1. pristine copper (111) substrate, Cl atom (bonded to Al; Cl-Al 2.08 Å) of intact adsorbed Al2Cl6, coverage 1.14 per nm²: r2SCAN ΔSCF on r2SCAN+rVV10 geometries (remark: its lab check passed, but had no case like this; partly dissociated, with a bond stretched by over 18%; at best metastable, as a reacted form is lower; the hole is probably overscreened in this small cell; a charge-transfer final state, so the main line may lie higher) Cl 2p3/2 core-level binding energy (CLBE, Fermi-level reference, aligned to one measured peak) 199.37 eV
2. gaseous phosphoryl chloride (POCl3), O atom (bonded to P), isolated molecule: CCSD(T) with a fixed core hole on r2SCAN+rVV10 geometries O 1s binding energy shift relative to O bonded to 2 H in gas-phase H₂O -1.96 eV
3. fluorinated monoclinic HfO2(-111), with 18.3 F per nm², reaction Hf(CF3COO)2* + 2 F* → Hf vacancy + HfF2(CF3COO)2(g) at a top Hf atom (originally bonded to 6 F; already out on the surface, 6.3 Å from its lattice site), in a rebuilt form of the surface, 1.31 nm² cell: rev-vdW-DF2//r2SCAN+rVV10 (remark: not checked against measurements; the surface has many rebuilt forms, and lower ones may exist; the surface is metastable, as it has a lower form) energy required for desorption of the etch product 2.93 eV
4. gas-phase dissociative ionization e⁻ + AsH(OiPr)2 → AsH(OiPr) + OiPr⁺ (rearranged) + 2 e⁻: B2GP-PLYP-D3(BJ)//ωB97X-D3(BJ) (remark: not checked against measurements) thermodynamic threshold (T = 0 K) 8.79 eV
5. zinc-blende GeSi (F-43m), S on Ge's site, ordered model, neutral: PBEsol (partly with r2SCAN force constants) + T-matrix and Boltzmann transport (remark: the same calculation in r2SCAN missed its lab check; rough, as its electronic state depends on the k-points; the real, disordered material conducts heat much less well; the force constants are rough) defect concentration at which κ_latt(300 K) is 10% below its defect-free value 5.3e+17 cm⁻³, defect concentration at which κ_latt(300 K) is 50% below its defect-free value 1.6e+19 cm⁻³
6. amorphous In-Ga mixed oxide with a molar In-to-Ga ratio of 3:1, In atom (bonded to 6 O; 3.19 Å from the defect) at an O vacancy (charge +2; the missing O was bonded to 3 In; nearest metals In at 2.5 Å, In at 2.6 Å, In at 2.9 Å, Ga at 3.1 Å and In at 3.2 Å): r²SCAN (remark: not checked against measurements; a learned potential made the glass; includes a lasting rearrangement of the glass; without the cell's charged background, about 0.2 eV higher per unit of positive charge; with the core hole its sign may differ) initial-state In 1s core-level binding energy shift relative to the In average in the defect-free film 0.30 eV, initial-state ΔBE(In 1s) vs. the same atom without the defect 0.04 eV
7. hafnium oxide (P2₁/c, No. 14), cleavage along a (-111) plane decorated with H interstitials, baddeleyite structure, axes a < b < c, β = 100°, 4.57 H per nm² or 2 per primitive cell of the plane, neutral cell, cut between atomic planes 0.67 Å apart, with O outermost on both sides: r2SCAN+rVV10 on r2SCAN geometries (remark: not checked against measurements) change in relaxed ideal work of fracture per H atom (energy at the new surface minus that in the bulk, negative if embrittling) -0.91 eV, relative change in relaxed work of separation with respect to the pure crystal -22.0 %, energy per unit cross-sectional area to cleave into two relaxed surfaces 2.36 J/m²
8. rutile titanium dioxide (P4₂/mnm, No. 136), Pt_Ti defect, net spin 0 μB at charge 0 and 1 μB at charge -1: DD-r2SCAN (remark: depends on the cell's size; from an extrapolated curve; such barriers missed their lab check, and real ones can be far lower) classical activation energy for electron capture at charge 0, from the CC diagram 0.00 eV, Marcus activation energy for electron capture by the defect in charge state 0 0.00 eV